We ran r²SCAN + T-matrix on Ge on Si's site in 3C-SiC (F-43m) (neutral) (remark: not checked against measurements) and found that its lowest resonant phonon-scattering frequency, sharp or broad, from the scattering phase shifts is 6.8 THz.